DFT results

DD-PBE0 + transition-state theory with r2SCAN prefactors predicts that interstitial hydrogen in amorphous indium gallium zinc oxide (In:Ga:Zn = 1:1:4) (mean over samples) (remark: a learned potential made the glass; the activation energy is too high, to judge by measurements) has an activation energy of the defect's diffusivity (charge +1, 100 to 400 °C) of 1.19 eV.

DD-PBE0 + transition-state theory with r2SCAN prefactors predicts that hydrogen interstitial in a-In$_2$O$_3$ (180-atom sample no. 5) (remark: a learned potential made the glass; the activation energy is too high, to judge by measurements) has an activation energy of the defect's diffusivity (charge +1, 100 to 400 °C) of 1.31 eV and a log10 of the diffusivity's Arrhenius prefactor in cm²/s (charge +1, 100 to 400 °C) of -1.0.

HSE06 (relaxed in HSE06) + transition-state theory with r2SCAN prefactors predicts that interstitial hydrogen in amorphous indium gallium zinc oxide (In:Ga:Zn = 2:1:1) (171-atom sample no. 8) (remark: a learned potential made the glass; the activation energy is too high, to judge by measurements) has an activation energy of the defect's diffusivity (charge +1, 100 to 400 °C) of 1.60 eV and a log10 of the diffusivity's Arrhenius prefactor in cm²/s (charge +1, 100 to 400 °C) of -1.5.

HSE06 + transition-state theory with r2SCAN prefactors gives V_O defect in amorphous In-Ga-Zn oxide, In/Ga/Zn = 1/3/2 (168-atom sample no. 8) (remark: a learned potential made the glass; not checked against measurements) an activation energy of the defect's diffusivity (charge +2, 100 to 400 °C) of 1.56 eV and a log10 of the diffusivity's Arrhenius prefactor in cm²/s (charge +2, 100 to 400 °C) of -1.2.